r2SCAN + T-matrix and Boltzmann transport run on cubic diamond (C), substitutional Sn impurity, neutral defects at 1e20 cm⁻³ (remark: this method missed its lab check) finished: phonon thermal conductivity at 300 K with the defect's mass mismatch but unchanged force constants = 527 W m-1 K-1, κ_lat at 300 K with the defect modeled as a pure force-constant perturbation = 883 W m-1 K-1
PBEsol (partly with r2SCAN force constants) + T-matrix and Boltzmann transport run on GaN, Zn in an interstitial position, q = +2, without phonon-carrier scattering, orientational average (remark: the same calculation in r2SCAN missed its lab check on dopants that give free carriers; the defect's scattering is probably a little low) finished: κ_L at 300 K with 1 × 10¹⁷ defects/cm³ = 224 W m-1 K-1, lattice component of the thermal conductivity at 300 K with 1 × 10¹⁸ defects per cm³ = 218 W m-1 K-1, lattice heat conductivity for 1 × 10¹⁹ defects per cubic centimeter at 300 K = 181 W m-1 K-1, lattice thermal conductivity (LTC) with 1 × 10^20 defects/cm^3 at T = 300 K = 93.9 W m-1 K-1, lattice thermal conductivity at 300 K for a defect concentration of 1 × 10²¹ cm⁻³ = 35.5 W m-1 K-1
HSE06 (partly with r2SCAN force constants) + T-matrix and Boltzmann transport run on AlN, Cd atom occupying an Al lattice site, q = -1, defect density 1×10²⁰ cm⁻³, without phonon-carrier scattering, orientational average (remark: the same calculation in r2SCAN missed its lab check on dopants that give free carriers; from a small supercell, whose images affect the defect strongly) finished: phonon thermal conductivity at 300 K with the defect's mass mismatch but unchanged force constants = 144 W m-1 K-1
HSE06 (partly with r2SCAN force constants) + T-matrix and Boltzmann transport run on β-Ga₂O₃ [C2/m], Ta atom occupying a Ga lattice site, q = +2 defect on the Ga(oct) site, excl. free-carrier scattering, directional avg. (remark: the same calculation in r2SCAN missed its lab check on dopants that give free carriers; the defect's scattering is probably a little low) finished: κ_L at 300 K with 1 × 10¹⁷ defects/cm³ = 16.2 W m-1 K-1, lattice component of the thermal conductivity at 300 K with 1 × 10¹⁸ defects per cm³ = 16.2 W m-1 K-1, lattice heat conductivity for 1 × 10¹⁹ defects per cubic centimeter at 300 K = 15.6 W m-1 K-1, lattice thermal conductivity (LTC) with 1 × 10^20 defects/cm^3 at T = 300 K = 12.3 W m-1 K-1, lattice thermal conductivity at 300 K for a defect concentration of 1 × 10²¹ cm⁻³ = 6.61 W m-1 K-1